Simulation summary

r²SCAN run on Ti2WB2P2 [P63/mmc], no spin finished: bulk elastic modulus = 215 GPa
PBE run on Cs3MgInSn3 [Pmn21] finished: average volume per atom = 47.4 Å^3/atom
r²SCAN run on MoCrNa₂S₄ [P2/c] finished: ρ = 3.68 g cm⁻³, E_coh = 4.02 eV per atom
HSE06 run on ThPt₂O₄ [I4₁/a] finished: calculated band gap Eg = 1.91 eV
r2SCAN+rVV10 run on FeI₂ [Ibam] finished: average volume per atom = 35.7 Å^3/atom
r2SCAN+rVV10 run on PbP₂O₆ [P1̄] finished: ρ = 4.60 g cm⁻³, E_coh = 5.23 eV per atom [lab value: PbP2O6 (amorphous): density = 5 g/cm³ (melt-quenched glass)]
DD-RSH-CAM with spin-orbit coupling run on BiTl₂F₅ [P2₁/m] finished: calculated band gap Eg = 5.49 eV
r2SCAN+D4 run on HfGa₂Te₄ [P3m1] finished: heat of formation = -0.66 eV per atom
PBE run on MoVGaO₇ [Pm] finished: heat of formation = -2.00 eV per atom
r²SCAN run on PdNiP [P6̄2m] finished: magnetic moment per atom = 0.00 μ_B/atom
r2SCAN+rVV10 run on InK₃Br₄ [I4/mmm] finished: heat of formation = -1.65 eV per atom
r²SCAN run on BiY₂ [I4/mmm], element: F finished: abs(ΔV) per F atom added = 15.0 Å3